Simulation summary

QSGW with the vertex predicts that SnSi (F-43m) has a quasiparticle band gap from QSGW including vertex corrections of 1.13 eV and a lowest direct QP bandgap (QSGW incl. vertex correction) of 1.32 eV.
r2SCAN+rVV10 predicts that trigonal Al2MnSb2Te (#156) has a magnetic moment of 0.00 Bohr magnetons per atom.
r²SCAN gives SiPS (Pnma) a mass density of 2.32 g/cm^3, a decomposition energy (negative if stable) of 69 meV/atom and a cohesive energy per atom of 4.06 eV/atom.
r²SCAN predicts that monoclinic O9Sn5 (#10) has a K_0 of 124 GPa.
r2SCAN+rVV10, with independent particles gives cubic ordered IrGa0.5Al0.5 (#225) a film extinction coefficient at 193 nm of 1.28, a n (film, λ = 193 nm) of 2.55 and a film thickness required to reach an optical density of 3 at 193 nm of 81 nm.
r²SCAN predicts that orthorhombic Bi3Na (#65) has a width of the energy window where the principal components of Re ε differ in sign of 0.00 eV, a C* of 1, a L* colour parameter of 86, a CIELAB red–green component of 0.00, a b* (yellowness/blueness) of -1 and a minimum ħω_p over polarizations of 3.27 eV.
r²SCAN predicts that hexagonal Ca4Si7Zn (#187) has a formation energy per atom of -0.42 eV/atom.
HSE06 gives monoclinic CuLiO2 (#14) a frequency of the highest optical mode at Γ calculated with the HSE06 hybrid functional, neglecting LO–TO splitting of 679 1/cm, a HSE06-calculated scattering efficiency S of the strongest Raman band above 50 cm⁻¹ of 1384.4 10⁻⁹ per cm and steradian, a HSE06 Raman efficiency summed over all non-longitudinal modes above 50 cm⁻¹ of 6967.6 10⁻⁹ per cm and steradian and an area of the most intense Raman band as a percentage of the total spectral area (HSE06) of 20 %.
r2SCAN+rVV10 gives triclinic HgS2Tl2 (#2) a cell volume per atom of 28.2 Å³ per atom.
r²SCAN gives tetragonal FeGeMn (#107) a mass density of 7.74 g/cm^3, a cohesive energy per atom of 3.95 eV/atom and a DOS(E_F) of 0.622 per eV per atom.
r²SCAN predicts that cubic HoIn (#221) has a plasma frequency anisotropy ω_p,mid/ω_p,max along the principal axes of 1, a solar absorptance of a flat surface of 39 %, a visible light transmittance of a film 10 nm thick of 18 %, a plasmonic quality factor −ε_1/ε_2 at 633 nm of 0.17, a reflectance at 633 nm of 61 % and a reflectivity difference ΔR between polarisations at λ = 633 nm of 0 points.
r²SCAN gives orthorhombic lanthanum indate a mass density of 7.12 g/cm^3, a decomposition energy (negative if stable) of -31 meV/atom and a cohesive energy per atom of 5.77 eV/atom.